Au3Co (I4/mmm, No. 139) | HISS (remark: not the ground state) | computed band gap 0.0 eV
Ag2Au6Mn (C2/m, No. 12), +2.4% biaxial strain in the (100) plane | MGGAC | computed band gap 0.0 eV
SnMoV2 (Ama2, No. 40) | DFT-PBEsol | computed band gap 0.0 eV
Nb5Te4 (I4/m, No. 87), +1% uniaxial strain along [001] | DFT (LDA) | computed band gap 0.0 eV
Mg2HfGeO6 (R3), R3 order with 54% unlike pairs | hybrid DFT (HSE06) | computed band gap 5.3 eV
In2Ge2S7 (Fd-3m, No. 227), at 4 GPa | hybrid DFT (HSE06) | computed band gap 0.0 eV
Ba4ZrTaRu2O12 (R-3m) | hybrid DFT (HSE06) | computed band gap 0.0 eV
C2H6O6 (P21/c, No. 14), at 3 GPa | HSE06+D3 | computed band gap 5.5 eV